crystal; space group; case; method; result
In₂GaAl₂N₅; #160; -; r2SCAN meta-GGA; "lattice parameter a 3.275 Å; unit-cell parameter c 40.69 Å; mass density 5.578 g/cm³; average nearest-neighbor distance 1.948 Å"
In₂Al₅As₄Sb₃; #160; -; r2SCAN meta-GGA; "lattice parameter a 4.245 Å; unit-cell parameter c 73.04 Å; mass density 4.500 g/cm³; average nearest-neighbor distance 2.542 Å"
MgAg₂Al₂; #12; at 3 GPa; r2SCAN meta-GGA; "lattice parameter a 13.13 Å; cell length b 4.424 Å; unit-cell parameter c 2.969 Å; mass density 5.798 g/cm³; average nearest-neighbor distance 2.698 Å; minimum first-shell coordination distance d_min of Ag 2.630 Å"
GaAlAsSb; R3m; -1% biaxial strain in the (0001) plane; r2SCAN meta-GGA; "lattice parameter a 4.155 Å; unit-cell parameter c 20.65 Å; mass density 4.734 g/cm³; average nearest-neighbor distance 2.509 Å; minimum first-shell coordination distance d_min of Al 2.457 Å; longest Al bond length in the first coordination shell 2.600 Å"